Computed values

We ran HSE06 hybrid DFT on an orthorhombic CaAuZn$_{3}$(110) slab [#63] (20.5 Å film) and found that its workfunction is 3.70 eV.